Computed values

We ran r2SCAN meta-GGA on Nb2CN in Imm2 and found that its density of states within about 0.2 eV of the Fermi level is 0.501 states/eV per atom and its mean Fermi velocity is 3.535 10⁵ m/s.
We ran GGA-PBE on the (100) surface of Fe3Co2Pt in P2/m (12.6 Å film) and found that its density of states within about 0.2 eV of the Fermi level is 0.679 states/eV per atom, its spin polarisation near the Fermi level is -53.50 % and its largest spin moment on one atom is 2.946 μB.
We ran GGA-PBE on Pt2GeSi in P21/m and found that its density of states within about 0.2 eV of the Fermi level is 0.243 states/eV per atom.
When the (001) surface of δ′-Ti<sub>2</sub>N (6.6 Å thick film) is calculated with GGA-PBE, the density of states within about 0.2 eV of the Fermi level is 0.693 states/eV per atom.
When the (001) surface of CdO in Fm-3m (11.9 Å thick film) is calculated with GGA-PBEsol (remark: doubtful), the density of states within about 0.2 eV of the Fermi level is 0.066 states/eV per atom.
We ran GGA-PBE on the (110) surface of PtCo<sub>2</sub>Fe in Pmmm (8.4 Å thick film) and found that its density of states within about 0.2 eV of the Fermi level is 0.945 states/eV per atom, its spin polarisation near the Fermi level is -60.08 % and its largest spin moment on one atom is 2.859 μB.
We ran r2SCAN meta-GGA on the (010) surface of PdPtGeSi in Pmc2<sub>1</sub> (12.3 Å thick film) and found that its density of states within about 0.2 eV of the Fermi level is 0.441 states/eV per atom.
When the (001) surface of Nb2W5 in C2/m (15.7 Å film) is calculated with GGA-PBE, the density of states within about 0.2 eV of the Fermi level is 0.657 states/eV per atom.
We ran GGA-PBE on the (10-10) surface of NbScC<sub>2</sub> in R-3m (5.5 Å thick film) and found that its density of states within about 0.2 eV of the Fermi level is 0.733 states/eV per atom.
When the (101) surface of In<sub>2</sub>Zn in I4/mcm (10.5 Å thick film) is calculated with GGA-PBEsol, the density of states within about 0.2 eV of the Fermi level is 0.447 states/eV per atom.
When the (010) surface of Ru<sub>2</sub>WZr<sub>3</sub>Si<sub>3</sub> in Amm2 (11.8 Å thick film) is calculated with GGA-PBEsol, the density of states within about 0.2 eV of the Fermi level is 0.631 states/eV per atom.
When a thin (001)-oriented layer of Al<sub>2</sub>CuAg<sub>2</sub> (approximately 9 Å in thickness, {110}-oriented in the parent tetragonal frame, nickel in place of the outermost silver) is calculated with GGA-PBEsol, the density of states within about 0.2 eV of the Fermi level is 0.360 states/eV per atom.